First-principles data

V_O–H complex with a single H in low-density a-InGaZnO4 (density 5.24 g/cm³) (average over sites, Fermi energy at the conduction band bottom, with respect to ½O2 and ½H2) was studied in HISS (remark: a learned potential made the glass; not checked against measurements; some of its traps are shallow in r2SCAN, and may ionise in a larger cell), where its formation energy of the defect in the -1 charge state equals 4.30 eV.
Within rev-vdW-DF2, Ru(0001) with adsorbed CHCHC(O)CHC (remark: this method missed its lab check) is found to have a formation energy referenced to gas-phase CH4, H2O and H2 of 4.44 eV.
Within HISS, an interstitial N2 molecule in amorphous In-Ga-Zn oxide (In:Ga:Zn = 5:1:6) (mean over sites beside voids, Fermi level at the conduction band minimum, against N2 gas) (remark: a learned potential made the glass; not checked against measurements; without dispersion) is found to have a formation energy of the defect in the 0 charge state of 1.34 eV.
Within rev-vdW-DF2, CH3CH2CH on Si-terminated C54-TiSi2(111) (remark: this method missed its lab check) is found to have a formation energy w.r.t. CH4(g) + H2(g) of 2.02 eV.
fluorine substituting for oxygen in amorphous indium zinc oxide with In:Zn = 1:1 (O site initially coordinated by four In (2.08, 2.09, 2.26, 2.33 Å), Fermi level at the CBM, chemical potentials from ½F2 and ½O2) was studied in HSE06 (relaxed in HSE06) (remark: a learned potential made the glass; not checked against measurements; one site in one model), where its formation energy of the defect in the +1 charge state equals -1.61 eV.
Within HSE06 (relaxed in HSE06), F interstitial in amorphous In2O3 (site occupied as fluoride at defect charge -1, In cations 2.13, 2.24 and 2.63 Å from F, electron chemical potential at the CBM, ½F2 reference state) (remark: a learned potential made the glass; not checked against measurements; one site in one model) is found to have a formation energy of the defect in the -1 charge state of -3.26 eV.
adsorbed SiCl2N(C(CH3)(NCH3))(CH3) on the Si-terminated CoSi2(111) surface was studied in rev-vdW-DF2 (remark: this method missed its lab check), where its formation energy, gas references CH4, NH3, SiH4, HCl and H2 equals 0.18 eV.
self-trapped holes (a peroxide at charge +2) in amorphous In-Ga-Zn oxide (In:Ga:Zn = 1:3:2) (on atoms within a few Å of an O site at the top of the valence band, originally bonded to Ga at 1.82 Å, Zn at 1.91 Å, Zn at 2.07 Å, Fermi level at the conduction band minimum, against the perfect film) was studied in HISS (remark: a learned potential made the glass; not checked against measurements, and a related check on crystals missed; a single hole may be bound too weakly; one site in one model), where its formation energy of the defect in the +1 charge state equals 3.04 eV.
CH2CHCHCHO adsorbed on Rh(111) was studied in RPBE//rev-vdW-DF2 (remark: the same calculation in rev-vdW-DF2 missed its lab check), where its formation energy referenced to gas-phase CH4, H2O and H2 equals 5.15 eV.
Within optB88-vdW//rev-vdW-DF2, Mo(cyclo[C(CHCH3)CHCHCHCHCH])(PhEt) adsorbed on Mo(110) precovered with 9.1 O per nm² (1.75 nm² cell, PhEt: ethylbenzene) (remark: the same calculation in rev-vdW-DF2 missed its lab check on clean surfaces) is found to have an energy of formation from Mo(s), CH4(g) and H2(g) of 13.44 eV.
CH3C adsorbed on Ni(111) was studied in rev-vdW-DF2 (remark: this method missed its lab check), where its formation energy w.r.t. CH4(g) + H2(g) equals 1.25 eV.
SiBr2N(CH3)2 bound to the silicon-terminated (10-11) face of hexagonal-phase MoSi2 was studied in optB88-vdW//rev-vdW-DF2 (remark: the same calculation in rev-vdW-DF2 missed its lab check), where its formation energy, gas references CH4, NH3, SiH4, HBr and H2 equals -1.68 eV.
Within rev-vdW-DF2, CCHCHC on the γ-TiAl(110) surface terminated by Al (remark: this method missed its lab check) is found to have a formation energy w.r.t. CH4(g) + H2(g) of 3.98 eV.
Within rev-vdW-DF2, Cu(111) with adsorbed CHCHCHO (remark: this method missed its lab check) is found to have a formation energy referenced to gas-phase CH4, H2O and H2 of 4.52 eV.
SiN(C(CH3)(NCH3))(CH3) adsorbed on Co(0001) was studied in rev-vdW-DF2 (remark: this method missed its lab check), where its formation energy ΔEf with respect to gaseous CH4, NH3, SiH4 and H2 equals 2.58 eV.
Within HSE06, interstitial C near the interface of SiO2 with the ±c faces of 4H-SiC (0.6 Å into the amorphous SiO2 from interface 2, the C face, (000-1), of 4H-SiC against SiO2, bonded to 1 C + 2 O at charge +2, bonded to 1 C + 1 H + 1 O + 1 Si at charge -2, Fermi level at the VBM of 4H-SiC, against graphite) (remark: one site in one model; includes a wider rearrangement of the stack; not checked against measurements) is found to have a formation energy, charge state +1 of 1.91 eV, a formation energy, charge state 0 of 1.89 eV and a formation energy, charge state -1 of 5.49 eV.